Calculated properties

compound, space group, case, functional, remark, result
AgAlCuNi, Pmmm, biaxially strained by +3% in the (001) plane, mBEEF, doubtful, elastic strain energy 12.65 meV atom⁻¹
Al3Cu2Pd, P4/mmm, biaxially strained by +1.6% in the (001) plane, EAM (force field), doubtful: it relaxed to a cell whose proportions differ from the given one's by over 8%, elastic strain energy 2.493 meV atom⁻¹; mean in-plane stress σ∥ (positive = tensile) 1.683 GPa
Al5RhZr, P4/mmm, biaxially strained by -1.6% in the (100) plane, SevenNet-l3i5 (machine-learned potential), -, elastic strain energy 5.442 meV atom⁻¹; mean in-plane stress σ∥ (positive = tensile) -3.214 GPa
FeV6W, Amm2, biaxially strained by +1% in the (001) plane, SevenNet-l3i5 (machine-learned potential), -, elastic strain energy 1.781 meV atom⁻¹; mean in-plane stress σ∥ (positive = tensile) 2.123 GPa
SeSn3Te2, C2/c, "-2.4% (001) biaxial strain, out-of-plane dimension fixed", PBEsol, -, elastic strain energy 12.20 meV atom⁻¹; mean in-plane stress σ∥ (positive = tensile) -2.880 GPa
Cd5Hg2STe6, Cm, "+2.4% (001) biaxial strain, out-of-plane dimension fixed", r2SCAN, doubtful: two programs disagree under PBEsol, elastic strain energy 10.09 meV atom⁻¹
ordered MgS0.2Se0.2Te0.6, R3m, uniaxial strain ε = -2.4% along [1-100], MACE-MPA-0+D3(BJ) (machine-learned potential), -, elastic strain energy 2.163 meV atom⁻¹; uniaxial stress (tension positive) -0.933 GPa
chalcopyrite-type CuN2P, -, biaxially strained by -2.4% in the (001) plane, PET-MAD-S 1.6 (machine-learned potential), -, elastic strain energy 10.21 meV atom⁻¹; mean in-plane stress σ∥ (positive = tensile) -7.363 GPa
ordered YP0.2As0.8, Immm, biaxially strained by +1.6% in the (001) plane, PET-OMat-S (machine-learned potential), -, elastic strain energy 5.775 meV atom⁻¹; mean in-plane stress σ∥ (positive = tensile) 2.324 GPa
HfS6TaZr, -, "2D form, ε_biax = -1.2% in plane", MACE-MPA-0 (machine-learned potential), -, elastic strain energy 3.350 meV atom⁻¹; mean in-plane 2D stress (positive = tensile) -1.247 N/m
BiLaO4, C2/c, uniaxial strain ε = +1% along [010], PBEsol, -, elastic strain energy 0.466 meV atom⁻¹; uniaxial stress (tension positive) 1.215 GPa
AlO, Imm2, -3% biaxial strain in the (010) plane, PET-OMAD-S+D3(BJ) (machine-learned potential), -, elastic strain energy 20.17 meV atom⁻¹; mean in-plane stress σ∥ (positive = tensile) -7.674 GPa